| formula | symmetry | system | theory | remark | result |
|---|---|---|---|---|---|
| CuAu-I ordered InGaAs$_{2}$ | No. 115 | interstitial H atom complexed with an In-site vacancy ($\mathrm{H_{i}}$–$\mathrm{V_{In}}$), In and Ga in alternate (001) planes (the real alloy is mostly random), charge -2, atom: As with 2 Ga at 2.44 to 2.45 Å and 1 In at 2.61 Å, 2.3 Å from the defect | PBEsol ΔSCF on r2SCAN geometries | such values missed their lab check; one k-point can split like atoms by about 0.3 eV | core-level As 3d binding-energy shift (relative to the perfect crystal) -0.84 eV |
| zinc-blende gallium monoarsenide | - | As-site O ($\mathrm{O_{As}}$), charge +1, atom: As with 4 Ga at 2.39 to 2.48 Å, 4.5 Å from the defect | HSE06 ΔSCF on r2SCAN geometries | such values missed their lab check; one k-point can split like atoms by about 0.3 eV | core-level As 3d binding-energy shift (relative to the perfect crystal) 0.38 eV |
| Al2O3 on cation-terminated In0.5Ga0.5As(001) | - | As atom (bonded to 2 Ga at 2.43 to 2.52 Å and 2 In at 2.64 to 2.66 Å; 4.0 Å from the defect's centre; 4.9 Å into the In0.5Ga0.5As from the interface) at an As vacancy (charge +1; 4.8 Å into the In0.5Ga0.5As from the interface) in a stack | r2SCAN ΔSCF on HSE06 geometries | atoms' shifts narrowly missed their lab check; one small model of the interface; the alloy is an ordered stand-in | core-level As 3d binding-energy shift (relative to the same atom without the defect) 0.42 eV |